DFT results

RPBE on r2SCAN+rVV10 geometries run on a shorted capacitor of polar (Pca21) Hf0.5Zr0.5O2 (001) between Mo(110) electrodes, 8 cation planes thick, ordered alloy, bcc Mo strained to fit the film, abrupt single-domain model, polarization counted from cubic fluorite, with 1/6 O added for each outermost cation at its top interface, polarized away from the top interface (remark: not checked against measurements; includes any change in the interface's reconstruction) finished: uncorrected ΔEox (stoichiometric → oxidised interface, vs. O2 at 0 K) = -3.41 eV per O added
LDA on r2SCAN+rVV10 geometries run on MFM capacitor at V = 0 (film: Pca21 Hf0.5Zr0.5O2 (001), both electrodes: TiN (111) with Ti termination), 8 cation layers thick, ordered alloy, rock-salt TiN strained to match the film, abrupt interfaces, single domain, polarization referenced to cubic fluorite, 1/6 extra O per outermost cation at the top interface, polarization pointing away from that interface (remark: not checked against measurements; the film became distorted at an interface; the reference film became distorted at an interface; includes any change in the interface's reconstruction) finished: uncorrected ΔEox (stoichiometric → oxidised interface, vs. O2 at 0 K) = -5.67 eV per O added
PBEsol on r2SCAN+rVV10 geometries run on (0001)-oriented wurtzite Al0.67Sc0.33N between shorted (111)-oriented aluminum electrodes, 8 cation planes thick, ordered alloy with zigzag chains of the rarer cation, fcc Al strained to fit the film, abrupt single-domain model, with 1/3 O added for each outermost cation at its top interface, polarized toward the top interface (remark: not checked against measurements; an electrode reconstructed; an electrode reconstructed in the reference capacitor; includes any change in the interface's reconstruction) finished: uncorrected ΔEox (stoichiometric → oxidised interface, vs. O2 at 0 K) = -4.56 eV per O added